Crystal  Space group  Case  Functional  Calculated band gap [eV]
Li2SiS3  Cmc21, No. 36  at 2 GPa  evGW0@PBEsol  4.9
SnBrI  C2/m, No. 12  -  DD-RSH-CAM  2.9
LiNO2  Amm2, No. 38  -  LAK  1.2
CaSc2Pd3  P4/mmm, No. 123  on the lattice of CaSc2Ni3  HSE06 hybrid DFT  0.0
tetragonal scheelite bismuth vanadate  -  +2% uniaxial strain along [001], other dimensions held  DFT (PBEsol)  2.2
Ga3PAs2  P3m1  +1% uniaxial strain along [0001]  HSE06 hybrid DFT  1.6
ScPdAuZn  F-43m, No. 216  -  HSE03+SOC  0.0
In2SeBr4  I4/mmm, No. 139  -  B1WC  1.9